Calculated properties

- monoclinic PbK2Cl4F2 (C2/m, no. 12): r2SCAN+rVV10 average net Bader charge per K atom 0.89 e, average net Bader charge per Pb atom 1.99 e, average net Bader charge per Cl atom -0.58 e, average net Bader charge per F atom -0.72 e
- MgIrPdIn (F-43m): r2SCAN meta-GGA average net Bader charge per Mg atom 1.62 e, average net Bader charge per Ir atom -1.52 e, average net Bader charge per Pd atom -0.77 e, average net Bader charge per In atom 0.67 e
- orthorhombic Al3Mn (Pmmn, no. 59): r2SCAN meta-GGA average net Bader charge per Mn atom -0.80 e, average net Bader charge per Al atom 0.27 e
- tetragonal Mo2WNb (P4/mmm, no. 123): r2SCAN meta-GGA average net Bader charge per Nb atom 0.64 e, average net Bader charge per W atom -0.12 e, average net Bader charge per Mo atom -0.26 e
- tetragonal InPd4Y5 (P4/mmm, no. 123): r2SCAN meta-GGA average net Bader charge per Y atom 1.62 e, average net Bader charge per Pd atom -1.69 e, average net Bader charge per In atom -1.33 e
- triclinic Ti3MgLa2Ca2O12 (P1, no. 1): r2SCAN meta-GGA average net Bader charge per Ca atom 1.61 e, average net Bader charge per La atom 2.15 e, average net Bader charge per Mg atom 1.75 e, average net Bader charge per Ti atom 2.32 e, average net Bader charge per O atom -1.35 e
- orthorhombic potassium manganese chloride (KMnCl3) (Pnma, no. 62): r2SCAN+U average net Bader charge per K atom 0.88 e, average net Bader charge per Mn atom 1.47 e, average net Bader charge per Cl atom -0.78 e
- monoclinic C21H15FO (C2, no. 5): r2SCAN+rVV10 average net Bader charge per C atom 0.02 e, average net Bader charge per H atom 0.10 e, average net Bader charge per O atom -1.18 e, average net Bader charge per F atom -0.69 e
- NH4Li(NH3)4PNH2S3·NH3 (P-1): r2SCAN+rVV10 average net Bader charge per Li atom 0.89 e, average net Bader charge per P atom 2.14 e, average net Bader charge per N atom -1.25 e, average net Bader charge per H atom 0.41 e, average net Bader charge per S atom -0.98 e
- orthorhombic C2H6O2 (P2_12_12_1, no. 19): r2SCAN+rVV10 average net Bader charge per C atom 0.51 e, average net Bader charge per H atom 0.23 e, average net Bader charge per O atom -1.21 e
- monoclinic Al9Pt3Sr2 (C2/c, no. 15): r2SCAN meta-GGA average net Bader charge per Sr atom 1.20 e, average net Bader charge per Pt atom -4.35 e, average net Bader charge per Al atom 1.18 e
- monoclinic NaK3Rb2I6 (C2/m, no. 12): r2SCAN+rVV10 average net Bader charge per Rb atom 0.81 e, average net Bader charge per K atom 0.83 e, average net Bader charge per Na atom 0.88 e, average net Bader charge per I atom -0.83 e
- tetragonal Mo2Y2O7 (I4_1/a, no. 88): r2SCAN+U average net Bader charge per Y atom 2.28 e, average net Bader charge per Mo atom 2.37 e, average net Bader charge per O atom -1.33 e
- NaCo2(SO3)2(OH)·H2O (P-1): r2SCAN+U+rVV10 average net Bader charge per Na atom 0.90 e, average net Bader charge per Co atom 1.46 e, average net Bader charge per H atom 0.62 e, average net Bader charge per S atom 2.60 e, average net Bader charge per O atom -1.36 e
- monoclinic CdK2I4 (P2_1/m, no. 11): r2SCAN+rVV10 average net Bader charge per K atom 0.85 e, average net Bader charge per Cd atom 0.80 e, average net Bader charge per I atom -0.62 e
- tetragonal PdIr9W2 (P4/mmm, no. 123): r2SCAN meta-GGA average net Bader charge per W atom 1.39 e, average net Bader charge per Ir atom -0.31 e, average net Bader charge per Pd atom 0.03 e
- cubic Ga4Mo (Im-3m, no. 229): r2SCAN meta-GGA average net Bader charge per Mo atom -0.09 e, average net Bader charge per Ga atom 0.02 e
- Mn3Fe (Immm): r2SCAN meta-GGA average net Bader charge per Mn atom 0.13 e, average net Bader charge per Fe atom -0.39 e
- orthorhombic Au2CuTi (Pmmm, no. 47): r2SCAN meta-GGA average net Bader charge per Ti atom 1.45 e, average net Bader charge per Cu atom 0.30 e, average net Bader charge per Au atom -0.87 e
- HoMn2 (Fd-3m): r2SCAN meta-GGA average net Bader charge per Ho atom 1.27 e, average net Bader charge per Mn atom -0.63 e
- monoclinic Sc4SeS5 (C2/m, no. 12): r2SCAN meta-GGA average net Bader charge per Sc atom 1.86 e, average net Bader charge per Se atom -1.28 e, average net Bader charge per S atom -1.23 e
- tetragonal MoMgSc (P4/nmm, no. 129): r2SCAN meta-GGA average net Bader charge per Sc atom 1.23 e, average net Bader charge per Mg atom -0.16 e, average net Bader charge per Mo atom -1.07 e
- monoclinic MnNa3Sb2Se6 (C2/m, no. 12): r2SCAN meta-GGA average net Bader charge per Na atom 0.85 e, average net Bader charge per Mn atom 1.20 e, average net Bader charge per Sb atom 1.12 e, average net Bader charge per Se atom -1.00 e
- Pd6Zn2Si (P-62m): r2SCAN meta-GGA average net Bader charge per Pd atom -0.35 e, average net Bader charge per Zn atom 0.47 e, average net Bader charge per Si atom 1.14 e